Calculated properties

TM gives AgSn2Sb3 (space group Cc, monoclinic) a density of states within about 0.4 eV of the Fermi level of 0.166 states/eV per atom. HSE12s gives InAl2NP2(100) surface (space group Imm2, orthorhombic) (d_slab = 3.8 Å) a calculated band gap of 3.25 eV.